## Ti2ZrN3 [I4/mmm]
SOGGA results
E_f: -1.9 eV per atom

## rhombohedral Hf3PtS7Te [R3m]
MS-PBEl results
reciprocal of the direction-averaged inverse hole effective mass: 1.148 mₑ

## rhombohedral Sb2S2Se [R-3m], P = 1 GPa
DFT-LDA results
volume per atom: 23 Å³ per atom

## tetragonal NaBaAgPbSe4 [I-4]
r²SCAN+rVV10 results
E_f: -1.0 eV per atom

## tetragonal MoCuAl2 [P4/mmm]
r²SCAN results
magnetic moment: 0.2 Bohr magnetons per atom

## tetragonal ordered BeS0.5Te0.5 [I-42d]
mBJ results
remark: doubtful
effective mass of electrons: 0.38 mₑ

## tetragonal La2NiP2 [I4/mmm]
PBEsol+DMFT results
largest long-lived d-shell local moment in the paramagnetic state: 0.005 μB
maximum instantaneous local moment of a d shell: 0.578 μB
m*/m_band: 1.005

## rhombohedral RbSbTe2 [R3m]
GGA-PBEsol results
frequency of the lowest Γ-point optical mode (negative values denote imaginary frequencies): 56.86 1/cm

## rhombohedral Ag5H4F [R-3m]
HSE results
calculated minimum direct energy gap: 0.846 eV

## Sc3N2 [P-3m1]
PET-OMAD-S (machine-learned potential) results
arithmetic mean of the Voigt and Reuss shear moduli: 64.76 GPa
aggregate Young's modulus Y (VRH): 165.8 GPa
elastic stiffness constant C11: 272.6 GPa
elastic stiffness constant C12: 68.85 GPa
elastic stiffness constant C13: 53.77 GPa
elastic stiffness constant C33: 235.1 GPa

## LaOsGe3 [I4mm]
HSE results
volume per atom: 20 Å³ per atom

## orthorhombic NbPtSi [Pnma], keeping the HfPtSi lattice
r²SCAN results
near-Fermi-level density of states (DOS, window half-width ≈ 0.4 eV): 0.549 states/eV per atom

## LiBeP [F-43m]
GW (G0W0 from HSE06) results
calculated band gap: 2.2 eV

## tetragonal YRh2B2C [I4/mmm]
MS2 results
volume per atom: 12 Å³ per atom

## orthorhombic ordered Na0.5Li0.5CuS [Imm2]
HSE results
E_f: -0.8 eV per atom

## orthorhombic LaPtSb [Cmcm]
r²SCAN results
cell parameter a: 4.586 Å
lattice parameter b: 7.945 Å
unit-cell parameter c: 8.412 Å
mass density: 9.877 g/cm³
nearest-neighbor distance averaged over all atoms: 2.892 Å
Sb–neighbour distance averaged over the 3 closest atoms: 2.648 Å

## Fr4AgBr3 [Cmmm]
r²SCAN results
volume per atom: 53 Å³ per atom

## rhombohedral CaMgSe2 [R3m]
vdW-DF-C09 results
E_f: -1.7 eV per atom

## monoclinic MnCu2SnTe3Se [Cm], keeping the MgCu2SnTe3Se lattice
PBEsol+DMFT results
largest long-lived d-shell local moment in the paramagnetic state: 4.376 μB
maximum instantaneous local moment of a d shell: 4.425 μB

## rhombohedral Na2HfSO6 [R-3]
RPA@r²SCAN results
E_f: -2.0 eV per atom

## triclinic CsYIn2I4Br2 [P1]
MACE-MPA-0 (machine-learned potential) results
isotropic aggregate VS: 0.776 km/s
elastic Debye temperature θD: 70.76 K

## rhombohedral ordered Ba0.8Ca0.2Te [R-3m]
r²SCAN results
E_f: -2.1 eV per atom

## tetragonal Nb3V3C5N [P4/mmm]
r²SCAN+D3(BJ) results
volume per atom: 10 Å³ per atom

## tetragonal Ir10CoNi [I4/mmm]
LAK results
near-Fermi-level density of states (DOS, window half-width ≈ 0.4 eV): 0.858 states/eV per atom
spin polarization P close to the Fermi level: 1.76 %
maximum local spin moment: 2.264 μB

## monoclinic Ni5Ge [C2/m]
DFT-LDA results
magnetic moment: 0.1 Bohr magnetons per atom

## monoclinic Rb2InSbTe4 [P2/m]
GGA-PBEsol results
remark: doubtful
low-frequency dielectric constant: 27

## monoclinic CdSbP [C2]
r²SCAN results
effective mass of electrons: 0.23 mₑ

## orthorhombic BaZn2BiP [F222]
HSE results
volume per atom: 25 Å³ per atom

## tetragonal HfTi4NbN6 [P4/mmm]
mBEEF results
calculated band gap: 0.0 eV

## hexagonal vanadium disulfide (VS2) [P63mc]
GGA-PBEsol results
near-Fermi-level density of states (DOS, window half-width ≈ 0.2 eV): 0.563 states/eV per atom
spin polarization P close to the Fermi level: 4.12 %
maximum local spin moment: 0.642 μB

## Ru2AlP [P4/mmm]
GGA-PBEsol results
remark: without LO-TO splitting
ω_max(Γ): 451 1/cm

## tetragonal Rb2PdF5 [P4/mmm], P = 7.5 GPa
GGA-PBEsol results
volume per atom: 16 Å³ per atom